Simulation summary

formula & system & functional & Sb self-force constant (same in all directions) [eV/Å²] \\
\hline
cubic BAs & Sb-on-As substitution, electrically neutral & r2SCAN & 20.9 \\